gas-phase dissociation NiCp(OH)⁺ → Ni(OH)⁺ + Cp / ωB97M-V//ωB97X-D3(BJ) (remark: not checked against measurements; spin-contaminated) / dissociation energy at 0 K 3.58 eV
Ga0.75Sc0.25N in the NaCl (B1) structure containing 16.7% yttrium on the metal sites, no applied stress, one SQS realization with cell contents Ga28Sc12Y8N48 / HSE06 on r2SCAN+rVV10 geometries (remark: the same calculation in r2SCAN+rVV10 missed its lab check) / energy relative to the wurtzite phase 339.3 meV per formula unit
bare RuAl(110), Si atom (bonded to 3 H and N) of intact adsorbed SiH3(NMe2), coverage 1.00 per nm² / PBEsol ΔSCF on r2SCAN+rVV10 geometries (remark: its lab check passed, but had no case like this; at best metastable, as a reacted form is lower) / core-level Si 2p3/2 binding energy (from the Fermi level, calibrated to one measured line) 101.11 eV
the gas-phase dissociative electron attachment e⁻ + Se(NMe2)(OH) → Se(NMe2)⁻ + OH / PBE0-D3(BJ)//ωB97X-D3(BJ) (remark: not checked against measurements) / thermochemical threshold energy at 0 K 1.18 eV
amorphous multicomponent oxide with In, Ga and Zn cations in a mole ratio of 2:1:2, O atom (bonded to 1 In and 3 Zn; 3.98 Å from the defect) at interstitial H (charge +1; as a hydroxyl; nearest metals Zn at 2.5 Å, Zn at 2.6 Å, In at 2.8 Å, Zn at 2.9 Å and Zn at 3.0 Å) / r2SCAN (remark: such values missed their lab check; a learned potential made the glass) / quadrupole coupling C_Q of ¹⁷O -2.91 MHz / field-gradient asymmetry η 0.84
clean Si0.75Ge0.25(001)-(2×1) with ain-plane = a_Si (ε = −1.0%), reaction AsH3(g) → AsH2* + H* (dissociative adsorption) at the two atoms of one dimer (bare Ge and bare Ge), 2.36 nm² slab cell / transition-state theory on HSE06-D3(BJ)//r2SCAN+rVV10 (remark: r2SCAN+rVV10 missed its lab check on barriers; one random arrangement of the alloy; the adsorbed state is at another site) / log10 of the rate constant of crossing the barrier in s⁻¹ (from the adsorbed state, 400 °C) 5.7 / log10 of the rate constant of crossing the barrier in s⁻¹ (from the adsorbed state, 600 °C) 7.3 / log10 of the rate constant of crossing the barrier in s⁻¹ (from the adsorbed state, 800 °C) 8.3 / log10 of the rate constant of crossing the barrier in s⁻¹ (from the adsorbed state, 1000 °C) 9.0
Al2O3 with an amorphous structure, one Ne atom, most favorable site in one cell, center to nearest glass atom 2.49 Å before insertion, shortest contact after insertion 2.62 Å for Ne–Al / PBE0-D3(BJ) on r2SCAN+rVV10 geometries (remark: not checked against measurements; a learned potential made the glass) / solution energy (from the free gas, negative if bound) 0.21 eV
wurtzite GaN (P63mc), Mo_{i}, spin magnetic moments of 2 and 1 μB in charge states +2 and +1, respectively / DD-r2SCAN (remark: such values missed their lab check) / relaxation energy (charge +2, from the geometry of charge +1) 0.70 eV / Huang Rhys factor (charge +2, from the geometry of charge +1) 38 / effective phonon energy (charge +2, along the +2/+1 configuration coordinate) 16 meV / relaxation energy (charge +1, from the geometry of charge +2) 0.70 eV / Huang Rhys factor (charge +1, from the geometry of charge +2) 36 / effective phonon energy (charge +1, along the +2/+1 configuration coordinate) 16 meV
α-AlF3 (11-20), ligand transfer F* + TiCl4 → Cl* + TiFCl3, which hands Cl to a top Al atom (originally bonded to 5 F), lateral cell area of 1.39 nm² / r2SCAN+rVV10 / Bader charge of the reacting Al atom at the transition state 2.63 e / Bader charge of the reacting F atom at the transition state -0.81 e / Bader charge of the reacting Ti atom at the transition state 2.17 e / Bader charge of the reacting Cl atom at the transition state -0.73 e
the reaction CHCHCHC* → CCHCHC* + H* on Si/Ti-terminated C54-TiSi2(131) (axes a < b < c) / harmonic transition-state theory on rev-vdW-DF2 (remark: this method missed its lab check on barriers) / log10 of the forward rate constant in s⁻¹ (200 °C) 3.7 / log10 of the forward rate constant in s⁻¹ (300 °C) 5.4 / log10 of the forward rate constant in s⁻¹ (400 °C) 6.5 / log10 of the backward rate constant in s⁻¹ (300 °C, per site at unit coverages) 8.9
gaseous SiClBrI, name: bromochloroiodosilyl radical / binary-encounter-Bethe (BEB) theory on Hartree-Fock orbitals with an ωB97M-V threshold (remark: not checked against measurements) / total electron-impact ionization cross section at 70 eV 14.7 Å² / total electron-impact ionization cross section at 100 eV 13.6 Å² / total electron-impact ionization cross section at 200 eV 10.1 Å² / total electron-impact ionization cross section at 500 eV 5.62 Å² / total electron-impact ionization cross section at 1000 eV 3.33 Å²
single Mo adatom on Au-substituted Ru(0001) (Au in 1/4 of the top layer) / r2SCAN+rVV10 (remark: this method missed its lab check on metal adatoms; the slab's magnetism may be an artefact; the added element's arrangement is assumed) / adsorption energy from the free atom (negative if bound) -5.140 eV
hexagonal Sn3Sc5 (P63/mcm), geometry optimized at the r²SCAN level / HSE06 / product ρλ of resistivity and mean free path (constant mean free path, along a) 40.1 ×10⁻¹⁶ Ω m² / product ρλ of resistivity and mean free path (constant mean free path, along c) 31.7 ×10⁻¹⁶ Ω m² / product ρλ of resistivity and mean free path (constant mean free path, from the conductivity's mean over directions) 36.8 ×10⁻¹⁶ Ω m²
low-density a-InGaZnO4 (ρ = 4.75 g/cm³), Zn atom (neighbours O at 1.84, 1.87 and 2.00 Å; nearest metal Zn at 2.93 Å), no defects, quench #8 / HSE06 ΔSCF on r2SCAN geometries (remark: not checked against measurements; a learned potential made the glass) / core-level Zn 2p binding-energy shift (relative to its element's mean in the defect-free film) 0.47 eV
one Sn atom on free-standing monolayer 1H-WSe2 with a vacancy of one W and three of its Se neighbours (cut from the upper face) / HSE06+rVV10 on r2SCAN+rVV10 geometries (remark: not checked against measurements; assumes that the spin changes freely; leaving the opening costs more) / barrier to pass through the sheet from where it lands (from above) 0.45 eV / barrier to pass through the sheet from where it lands (from below) 0.60 eV
non-crystalline Ga-Zn oxide of metal composition Ga:Zn = 1:5, Zn atom (bonded to 3 O; 3.84 Å from the defect) at interstitial H (charge -1; as H on metal; nearest metals Ga at 1.6 Å, Zn at 2.0 Å, Zn at 2.8 Å, Zn at 2.9 Å and Zn at 3.1 Å) / r2SCAN (remark: such values missed their lab check; a learned potential made the glass; usually not the lowest form at this charge; includes a lasting rearrangement of the glass) / quadrupole coupling C_Q of ⁶⁷Zn 52.5 MHz / field-gradient asymmetry η 0.29
amorphous SiBCN (hydrogen content 8 at.%, cell composition Si28B24N54C8H10), reaction B-C + HF → B-F + H-C of one molecule with one B-C bond, one 1.59 Å bond picked for low TS energy, with 2 N and 1 C on the attacked B and 3 B and 1 Si on the leaving C, whose other bonds make 99°, 116° and 126° with the reacting bond / r2SCAN+rVV10 (remark: this method missed its lab check on reaction energies; the glass is a bond-switching model; this glass's gap and easiest reactions may be those of defects) / reaction energy (from the free gas and the empty glass, negative if favourable) -2.05 eV
amorphous Si3N4 surface with 4.3 NH2 nm⁻² and 4.3 NH nm⁻², reaction N-H* + HfCl4 → N-HfCl3* + HCl at a full inhibitor layer of CF3COOH (bound by CF3COOH + NH2* → C2O2F3* + NH3; 3.4 per nm²), 1.16 nm² supercell, gas pressure 10 Pa / transition-state theory on r2SCAN+rVV10 (remark: not checked against measurements; from a constrained structure, not a true saddle; its edge-sharing tetrahedra may be unusually reactive; one patch of a glass that a learned potential made; the slab has a lower form; with estimated vibrations) / Arrhenius activation energy of the reaction from the adsorbed state (250 °C) 1.36 eV / log10 of the prefactor of the reaction from the adsorbed state in s⁻¹ (250 °C) 13.1 / log10 of the rate constant of the reaction from the adsorbed state in s⁻¹ (250 °C) 0.0 / log10 of the reverse rate constant in s⁻¹ (250 °C) 11.5 / log10 of the reaction probability per collision (250 °C) -8.3
SiOCH model surface of methylated a-SiO2 (2.8 Si-CH3/nm², 1.4 OH/nm²), reaction CF3COOH → O2CCF3* + H* (opening one of the surface's Si-O bonds), lateral cell area: 1.45 nm² / optB88-vdW//r2SCAN+rVV10 (remark: not checked against measurements; one patch of a glass that a learned potential made; the slab may have a lower form) / reaction energy (from the separated reactants to the adsorbed products) 0.02 eV
SiH adsorbed on the (111) facet of CoSi2 with Si as the terminating layer / rev-vdW-DF2 (remark: this method missed its lab check) / formation energy (against SiH4(g) and H2(g)) -0.69 eV
4H-SiC, H_{C}, 4H polytype, H displaced from the quasi-cubic C site, q = +1, without phonon-carrier scattering, orientation-averaged / r2SCAN + T-matrix and Boltzmann transport (remark: this method missed its lab check on dopants that give free carriers; the defect's scattering is probably a little low; rough, as it's largely extrapolated to long waves) / lattice thermal conductivity at 300 K (1e21 defects/cm³) 40.1 W/(m K)
LaF3(0001), reaction La* + 3 F* + 2 N2H4(g) → La vacancy + LaF3(N2H4)2(g) at a top La atom (originally bonded to 9 F), 1.33 nm² cell / ωB97M-V//r2SCAN+rVV10 (remark: not checked against measurements) / overall reaction energy per atom removed 4.39 eV
the gas-phase abstraction Ru(EtCp)2 + CH3 → Ru(cyclo[C(CH2CH2)CHCHCHCH])(EtCp) + CH4 / ωB97M-V//ωB97X-D3(BJ) / Eckart tunneling factor at the highest transition state (100 °C) 13 / Eckart tunneling factor at the highest transition state (200 °C) 4.3 / Eckart tunneling factor at the highest transition state (300 °C) 2.6 / Eckart tunneling factor at the highest transition state (400 °C) 2
Cd-doped wurtzite ZnO with Cd on 25% of cation sites, fully relaxed, single Zn36Cd12O48 SQS, single domain / r2SCAN+rVV10 (remark: not checked against measurements) / elastic constant C11 187 GPa / elastic constant C12 126 GPa / elastic constant C13 113 GPa / elastic constant C33 184 GPa / elastic constant C44 30 GPa
the gas-phase oxidative addition PtCl2(CO)2 + H2O → PtH(OH)Cl2(CO)2 / PBE0-D3(BJ)//ωB97X-D3(BJ) (remark: the same calculation in ωB97M-V missed its lab check on activation energies) / activation enthalpy at 298 K (from separated reactants, singlet path) 263.2 kJ/mol
single Ir adatom on Cu(111) with both in-plane lattice constants reduced by 3% / transition-state theory on RPBE with r2SCAN+rVV10's prefactor (remark: not checked against measurements; only a scale, as the barrier is under 3 kT) / rate per path of hopping in the easiest direction (250 °C) 2e+11 s⁻¹ / rate per path of hopping in the easiest direction (400 °C) 3.3e+11 s⁻¹
adsorbate-free Ir(111), O atom (in CO; bonded to C; one of 2 alike) of reacted CoCp(CO)2 (split into C5H5Co (on Ir) and 2 × CO (on Ir)), coverage = 0.98/nm2 / r2SCAN+rVV10 (remark: other products may be lower) / bond length O-C 1.15 Å / height above the adsorbate-free surface's top heavy atom 3.2 Å
amorphous In-Ga-Zn oxide (In:Ga:Zn = 1:2:1), Ga atom (bonded to 4 O; 3.93 Å from the defect) at an O vacancy (charge +2; the missing O was bonded to 3 In; nearest metals In at 2.3 Å, In at 2.5 Å, In at 2.7 Å, Ga at 3.3 Å and Ga at 3.9 Å) / LAK on r2SCAN geometries (remark: such values missed their lab check; a learned potential made the glass; the sign means little, as η is near 1) / quadrupole coupling C_Q of ⁷¹Ga 14.8 MHz
gas-phase reaction CoCp(CO)2 + Si(OH)(NH2)3 → Co(OSi(NH2)3)(CO)2 + CpH, second reactant: a molecular model of a silanol on nitride; surface modeled: silicon nitride / ωB97X-D3(BJ) (remark: the new group bends back onto the metal, which a surface may not allow; a ground state's spin is unsure) / Co-O distance (new bond in the first product) 1.90 Å / Co-O Mayer bond order (new bond in the first product) 0.63 / Hirshfeld charge on the Co in the first product 0.16 e
amorphous multicomponent oxide with In, Ga and Zn cations in a mole ratio of 1:4:1, H on metal at an O vacancy holding two H (charge 0) / HSE06 on r2SCAN geometries (remark: such values missed their lab check, which had only other elements; a learned potential made the glass) / size of the quadrupole coupling C_Q of ²H (mean over 4 sites) 0.081 MHz / size of the quadrupole coupling C_Q of ²H (lowest of 4 sites) 0.070 MHz / size of the quadrupole coupling C_Q of ²H (highest of 4 sites) 0.099 MHz / scatter (1σ) of the size of the quadrupole coupling C_Q of ²H (over 4 sites) 0.013 MHz
amorphous In-Zn oxide (In:Zn = 1:3), In atom (bonded to 5 O; to 6 O without the defect; 2.62 Å from the defect) at an O vacancy (charge 0; the missing O was bonded to 2 In and 2 Zn; nearest metals Zn at 1.6 Å, In at 2.0 Å, Zn at 2.2 Å, In at 2.6 Å and Zn at 2.7 Å) / LAK on r2SCAN geometries (remark: such values missed their lab check, which had only other elements; a learned potential made the glass; it may ionize in a larger cell) / quadrupole coupling C_Q of ¹¹⁵In 314 MHz
c-BN, La_{B} / DD-RSH-CAM / distance from the La atom to its nearest neighbour, N (charge +2) 1.88 Å / displacement of the La atom from the lattice site (charge +2) 0.34 Å / distance from the La atom to its nearest neighbour, N (charge +1) 1.96 Å / displacement of the La atom from the lattice site (charge +1) 0.20 Å / distance from the La atom to its nearest neighbour, N (charge 0) 2.03 Å / displacement of the La atom from the lattice site (charge 0) 0.02 Å